DFT results

Task: estimate the DFT (PBEsol) result for CaTiO3 (perovskite, 8 f.u. cell, 1 Na in place of Ca, 1 Ta in place of Ti) (single SQS, zero stress, space group P1, pseudocubic axes with a ≤ b ≤ c) (remark: not checked against measurements; the perovskite cell's tilts and polarity may come from its cation order).
Answer: average bond angle at the anions bridging octahedra 153.7 ° and max(abs(α − 90°), abs(β − 90°), abs(γ − 90°)) 1.1 °